amorphous InGaZnO4 (cooled at 270 K/ps), Ga atom (bonded to 5 O; 3.53 Å from the defect) at interstitial H (charge +1; as a hydroxyl; nearest metals Zn at 2.6 Å, In at 2.6 Å, In at 2.7 Å, Ga at 3.4 Å and Ga at 3.4 Å) by LAK on r2SCAN geometries (remark: such values missed their lab check; a learned potential made the glass) → quadrupole coupling C_Q of ⁷¹Ga -12.6 MHz